Simulation summary

Formula	Space group	Method	E_f [eV/atom]
K4Co3FeO8	P4mm, No. 99	r²SCAN+U	-1.51
delafossite LuAgO2	-	r2SCAN meta-GGA	-2.47
Rh2Pt4GeSi	Cm, No. 8	r2SCAN meta-GGA	-0.45
GdBiSc2O6	P2_1/m, No. 11	r2SCAN meta-GGA	-3.17